In2BaAs2 (space group P2/m), (001) facet, terminated by Ba over In, from the bulk band edges by r2SCAN+rVV10 → electron affinity 2.91 eV
CaSi2B2O8 (space group Pnma) by DFT (r2SCAN) → energy above hull 0.0 meV/atom, cohesive energy 6.57 eV/atom, density 2.99 g/cm³ [lab value: density 3 g/cm³ (danburite, single crystal)]
RuGd7I12 (space group R-3), neutral point defect V_Ru, Ru-rich by r2SCAN+rVV10 → defect formation energy 1.46 eV
GaSbS3 (space group Pnma), (111) facet, terminated by S (out of GaS) over GaS, SbS, Ga (out of GaS) and S, from the bulk band edges by r2SCAN+rVV10 → electron affinity 4.68 eV